Simulation summary

PdN6O14 (space group P21/c)
functional: r²SCAN+rVV10
magnetic moment: 0.00 μB/atom

Ca3Pt2Ga (space group Fd-3m)
functional: DFT (r2SCAN)
ΔHf: -0.74 eV per atom